compound	symmetry	system	experiment	theory	remark	result
Na3S3SbSe	R3m, no. 160	-2.25% equibiaxial strain in (0001)	-	GW (G0W0@PBE)	-	theoretical direct gap Eg,dir 3.192 eV
Sr2ZrTiO6	P4/mmm	-	-	revPBE	-	theoretical direct gap Eg,dir 2.144 eV
PbS2Zn	Cm, no. 8	+0.75% equibiaxial strain in (010)	-	DFT (PBEsol)	-	largest Zn–ligand distance in the first coordination shell 2.265 Å; relative change in the (010) interplanar spacing -0.306 %
B3 magnesium telluride	-	-	MgTe (phase not stated): zone-centre TO phonon 235 cm⁻¹ (300 K, Raman spectroscopy)	PET-OMat-S+D3(BJ) (machine-learned potential)	without LO-TO splitting	highest phonon wavenumber at q = 0 (without LO–TO splitting) 240 cm-1
Ru3Si2Y	P6/mmm, no. 191	-3% equibiaxial strain in (10-10)	-	DFT (PBEsol)	doubtful	density of states within about 0.2 eV of the Fermi energy 0.743 states/eV per atom
Co2NiSi6	C2/m, no. 12	C2/m site ordering	-	MACE-MPA-0 (machine-learned potential)	-	energy difference ΔE with respect to the Immm ordered configuration 3.476 meV per atom
MoNbS4	P-3m1, no. 164	-	-	DFT (PBE)	doubtful	density of states within about 0.4 eV of the Fermi energy 0.349 states/eV per atom
Cd3Mg3Te8Zn2	Pm, no. 6	-	-	rSCAN	doubtful: it includes the strain energy of another functional's geometry	ΔHf -0.73 eV/atom